monoclinic potassium sodium nitride (KNaN) [No. 12] | r²SCAN+rVV10 | mean Bader atomic volume of potassium 23.8 Å^3 | mean Bader atomic volume of sodium 46.8 Å^3 | mean Bader atomic volume of nitrogen 17.3 Å^3
Rb4NaCr3Br12 [Im-3m] | r²SCAN+U+rVV10 | mean Bader atomic volume of rubidium 29.0 Å^3 | mean Bader atomic volume of sodium 8.6 Å^3 | mean Bader atomic volume of chromium 11.3 Å^3 | mean Bader atomic volume of bromine 36.0 Å^3
rhombohedral thallium nickel iridium oxide (TlNi2IrO6) [No. 146] | r²SCAN+U | site-projected magnetic moment of Ir -0.76 μ_B
orthorhombic calcium gallium germanide (Ca2GaGe3) [No. 69] | DFT (r2SCAN) | imaginary dielectric function ε2 (interband only) at 3 eV 10 | imaginary dielectric function ε2 (interband only) at 5 eV 6.9
trigonal SnTi3CN [No. 164] | DFT (r2SCAN) | Drude plasma energy ħΩ_p 3.67 eV | vF,rms 3.94 ×10⁵ m/s | product of electrical resistivity ρ and carrier mean free path λ 16.0 ×10⁻¹⁶ Ω m² | minimum plasma frequency 2.33 eV | maximum plasma frequency 4.19 eV | resistivity × MFP along the best axis 12.1 ×10⁻¹⁶ Ω m²
monoclinic Mo2SmO7F [No. 13] | DFT (r2SCAN) (remark: 4f levels left out) | energy above the convex hull 13 meV/atom | mass per unit volume 4.66 g/cm³
tetragonal neodymium diselenide [No. 129] | DFT (r2SCAN) | shortest Se–Se bond length 2.94 Å | first-neighbor distance r(Nd–Se) 3.05 Å
CaZn3Sn4O12 [Im-3] | DFT (r2SCAN) | formation enthalpy -1.88 eV/atom